Simulation summary

TiTaSi4(110) (F222), 8.3 Å thick; WC; work function Φ 4.03 eV
LaYTe6 (Amm2), sheet, 1 ML; PBE+D3(BJ); work function Φ 4.86 eV
TaWC (P3m1), (11-20) surface, 6.1 Å film; PBE; work function Φ 3.61 eV
NbP2(100) (C2/m), 11.6 Å thick; PBEsol; work function Φ 3.73 eV
Zr2Fe (I4/mcm), (101) surface, 8.3 Å film; r2SCAN; work function Φ 3.71 eV
YP(001) (Fm-3m), 22.4 Å thick; PBEsol; work function Φ 4.23 eV
MnNiTe2(10-10) (P-3m1), 10.4 Å thick; PBEsol; work function Φ 4.64 eV
FeB-type TiSi (Pnma), (010) surface, 3.6 Å film; PBEsol; work function Φ 4.35 eV
orthorhombic PtSi (Pnma), (100) surface, 5.6 Å film; PBE; work function Φ 5.14 eV [experiment: PtSi (Pnma): work function 5.4 eV (approximate mid-value of reported values)]
NbWMo(010) (Fmm2), 9.0 Å thick; PBEsol; work function Φ 4.65 eV
NbPSe(100) (Immm), 6.9 Å thick; PBEsol; work function Φ 4.82 eV
RhO2 (P42/mnm), (110) surface, 6.3 Å film; r2SCAN+rVV10; work function Φ 6.66 eV